DFT results

With r2SCAN, we obtain for ScRuGa2 (No. 225) a ΔEf of -0.6 eV per atom.